DFT results

r²SCAN run on nickel monosilicide (NiSi) in #59, with lattice parameters ordered a < b (remark: not checked against measurements) finished: a-axis ρ₀λ figure of merit in the constant-mean-free-path approximation = 14.4 ×10⁻¹⁶ Ω m², ρ₀λ product along b (constant mean free path approximation) = 16.0 ×10⁻¹⁶ Ω m², resistivity–mean free path product for transport along c, constant-λ approximation = 11.1 ×10⁻¹⁶ Ω m², ρλ averaged over directions at constant λ = 13.5 ×10⁻¹⁶ Ω m²
r²SCAN run on amorphous indium-zinc oxide (5:1 In:Zn), In atom (bonded to 6 O; to 5 O without the defect; 2.32 Å from the defect) at an O vacancy (charge +2; the missing O was bonded to 4 In; nearest metals In at 2.1 Å, In at 2.2 Å, In at 2.3 Å, In at 2.3 Å and In at 3.4 Å) (remark: not checked against measurements; a learned potential made the glass; includes a lasting rearrangement of the glass; without the cell's charged background, about 0.2 eV higher per unit of positive charge; with the core hole its sign may differ) finished: initial-state In 1s core-level binding energy shift relative to the In average in the defect-free film = 0.20 eV, In 1s binding energy shift without final-state effects, relative to the same atom in the absence of the defect = 0.34 eV
r2SCAN on HSE06 geometries run on tetragonal strontium titanium trioxide in #140, Sr vacancy paired with H in an interstitial position, charge 0, spin 1/2, about C1 symmetry, nucleus: O with 2 Ti at 1.88 to 1.98 Å and 3 Sr at 2.70 to 2.78 Å, 2.76 Å from the atom with the most spin (remark: this charge is never the stable one; some of the distortion may be the host's own; in a test radical the isotropic part was over 25% off the all-electron value) finished: ¹⁷O A_iso = -8.95 MHz, A_dip(¹⁷O) (A∥ = A_iso + 2A_dip) = -9.33 MHz
binary-encounter-Bethe (BEB) theory on Hartree-Fock orbitals with an ωB97M-V threshold run on gaseous W(NMe2), name: (dimethylamido)tungsten (remark: not checked against measurements; Hartree-Fock's electronic state may differ from DFT's) finished: k_iz (Maxwellian, T_e = 2 eV) = 1.6e-15 m³/s, k_iz (Maxwellian, T_e = 3 eV) = 7.5e-15 m³/s, k_iz (Maxwellian, T_e = 5 eV) = 3.2e-14 m³/s, k_iz (Maxwellian, T_e = 10 eV) = 1.2e-13 m³/s
RPBE//r2SCAN+rVV10 run on solid GaF3 in R-3c, etch reaction GaF3(s) + H(Me2amd)(g) → GaF2(Me2amd)(g) + HF(g) (Me2amd = N,N'-dimethylacetamidinate) (remark: only r2SCAN+rVV10 has a lab check's verdict) finished: overall energy of reaction per atom etched = 0.63 eV
HSE06 on r2SCAN geometries (VASP) run on germanium (Ge) in #227, interstitial Pd atom at an intrinsic stacking fault (ISF) on (111), 0 charge state, referenced to its preferred site in the bulk (remark: not checked against measurements; the reference site may not be converged) finished: relative energy of the site adjacent to 6 germanium atoms at a distance of 0.0 Å from the middle of the fault = -0.185 eV
ωB97M(2)//PBE0-D3(BJ) run on gas-phase reaction Co(MeCp)(C4H6) → Co(MeCp) + butadiene, C4H6: butadiene (remark: not checked against measurements; far from the other functionals) finished: BDE_298 = 427.5 kJ/mol
CCSD(T)//PBE0-D3(BJ) run on gas-phase reaction BF3 + NH3 → BF2(NH2) + HF (remark: not checked against measurements) finished: reaction enthalpy at 298 K = 24.2 kJ/mol
RPBE//r2SCAN+rVV10 run on YF3(010), reaction Y(acac)2* + F* → Y vacancy + YF(acac)2(g) at a top Y atom (originally bonded to 8 F), 1.66 nm² cell (remark: not checked against measurements; a state may be metastable) finished: etch product desorption energy = 0.80 eV
PBE0-D4//rev-vdW-DF2 run on solid La(diglyme)(hfac)3, P21/c molecular crystal, 4 f.u. per primitive unit cell, hypothetical packing using the Pr analogue as template, disorder reduced to one ordered configuration (remark: the same calculation in rev-vdW-DF2 missed its lab check on differences between like compounds) finished: sublimation energy excluding zero-point and thermal contributions = 131.4 kJ/mol, Δ_subH at 298 K (approximated by static Δ_subE − 2RT) = 126.4 kJ/mol, DFT-D4 dispersion term in the electronic sublimation energy = 142.6 kJ/mol
HSE06 run on Si2N2O in Cmc21, Zn on Si's site, net spin 3 μB at charge +1 and 2 μB at charge 0, in a metastable form at charge 0 (remark: the spin is unsure) finished: trap level E_t − E_v (0/+) = 0.55 eV, trap depth E_c − E_t (0/+) = 6.04 eV
RPBE//rev-vdW-DF2 run on HMe-amd adsorbed on Al/Ir-terminated IrAl(110), HMe-amd: N,N'-dimethylacetamidine (remark: the same calculation in rev-vdW-DF2 missed its lab check) finished: chemisorption or physisorption energy (negative if bound) = -0.07 eV, formation energy relative to CH4(g), NH3(g) and H2(g) = 5.25 eV